Computed values

## ScSbSe2Te (R3m)
PBE+D3(BJ) results
second-order elastic constant C33: 68.67 GPa
second-order elastic constant C44: 27.18 GPa
isotropic Poisson ratio (VRH): 0.240

## ZrTaN2 (zirconium tantalum nitride) (P-6m2)
DFT (PBE) results
second-order elastic constant C33: 563.2 GPa
second-order elastic constant C44: 131.7 GPa

## Pb3S2Se (P-3m1)
DFT (PBE) results
second-order elastic constant C33: 77.32 GPa
second-order elastic constant C44: 43.47 GPa
isotropic Poisson ratio (VRH): 0.255
longitudinal sound velocity vl (polycrystalline): 3.513 km s⁻¹
speed of sound (shear waves, polycrystal): 2.015 km s⁻¹
ΘD (elastic): 218.0 K

## KNa4Ba (P-6m2)
DFT (PBEsol) results
second-order elastic constant C33: 13.44 GPa
second-order elastic constant C44: 4.03 GPa
isotropic Poisson ratio (VRH): 0.275

## Ba2TiRuO6 (barium titanium ruthenium oxide) (P4/mmm)
DFT (LDA) results
second-order elastic constant C33: 384.1 GPa
second-order elastic constant C44: 116.9 GPa

## intermetallic Ni2GaAl2 (P3m1)
DFT (LDA) results
second-order elastic constant C33: 345.6 GPa
second-order elastic constant C44: 88.18 GPa

## InAlGaScO6 (R3)
DFT (LDA) results
second-order elastic constant C33: 260.4 GPa
second-order elastic constant C44: 86.09 GPa
highest Γ-point phonon frequency of the simulation cell: 677.0 cm⁻¹
ΔE_mix vs. R3 ScGaAl2O6 and R3 ScGaIn2O6: 9.542 meV per atom
isotropic Poisson ratio (VRH): 0.301
longitudinal sound velocity vl (polycrystalline): 7.426 km s⁻¹

## Hf5ZrN6 (hafnium zirconium nitride) (P-6m2)
DFT (PBEsol) results
second-order elastic constant C33: 574.5 GPa
second-order elastic constant C44: 137.2 GPa
isotropic Poisson ratio (VRH): 0.245

## ScTaC2 (R-3m)
DFT (PBEsol) results
second-order elastic constant C33: 454.4 GPa
second-order elastic constant C44: 189.7 GPa

## ordered Hf0.5Zr0.5N (P-6m2)
DFT (PBEsol) results
second-order elastic constant C33: 563.3 GPa
second-order elastic constant C44: 130.6 GPa
isotropic Poisson ratio (VRH): 0.248

## intermetallic W6Cr7 (R-3m)
DFT (PBE) results
second-order elastic constant C33: 467.2 GPa
second-order elastic constant C44: 98.19 GPa
isotropic Poisson ratio (VRH): 0.339
longitudinal sound velocity vl (polycrystalline): 5.540 km s⁻¹
speed of sound (shear waves, polycrystal): 2.732 km s⁻¹
ΘD (elastic): 381.3 K

## HfGeSi4N8 (R3m)
GFN1-xTB (tight binding) results
second-order elastic constant C33: 373.8 GPa
second-order elastic constant C44: 132.1 GPa
highest Γ-point phonon frequency of the simulation cell: 736.5 cm⁻¹
ΔE_mix vs. R3m GeSi2N4 and R3m HfSi2N4: -273.6 meV per atom
isotropic Poisson ratio (VRH): 0.219
longitudinal sound velocity vl (polycrystalline): 8.172 km s⁻¹

## Nb3CN2 (P-6m2)
DFT (PBE) results
second-order elastic constant C33: 761.3 GPa
second-order elastic constant C44: 156.7 GPa

## ScV2N2Br (P-6m2)
DFT (PBE) results
second-order elastic constant C33: 374.1 GPa
second-order elastic constant C44: 31.06 GPa
isotropic Poisson ratio (VRH): 0.304
longitudinal sound velocity vl (polycrystalline): 6.630 km s⁻¹
speed of sound (shear waves, polycrystal): 3.519 km s⁻¹
ΘD (elastic): 496.1 K

## In2Ga3PAs4 (I-4m2)
DFT (PBEsol) results
second-order elastic constant C33: 99.98 GPa
second-order elastic constant C44: 46.19 GPa
isotropic Poisson ratio (VRH): 0.266
HV (empirical estimate): 5.479 GPa
longitudinal sound velocity vl (polycrystalline): 4.651 km s⁻¹
speed of sound (shear waves, polycrystal): 2.626 km s⁻¹

## Cu2InAlO4 (R-3m)
DFT (PBEsol) results
second-order elastic constant C33: 451.1 GPa
second-order elastic constant C44: 24.93 GPa
isotropic Poisson ratio (VRH): 0.355
longitudinal sound velocity vl (polycrystalline): 6.072 km s⁻¹
speed of sound (shear waves, polycrystal): 2.878 km s⁻¹
ΘD (elastic): 423.9 K